Compound, Symmetry, Functional, ni(300 K) [cm⁻³], ni(600 K) [cm⁻³], ni(900 K) [cm⁻³]
TlBiTe2, R-3m, HSE06 + SOC, 1.2e+18, 7.7e+18, 2.4e+19
Bi2S3, R-3m, HSE06 + SOC, 4.5e+13, 7.3e+16, 1.4e+18